Computed values

r2SCAN-L gives orthorhombic Ag2 Hg1 Pd4 (Immm) a heat of formation of -0.09 eV per atom.
DFT (PBEsol) gives InAlO3 (R3c) (-3% biaxial strain in the (10-10) plane, other dimensions held) a static relative permittivity of 13.4.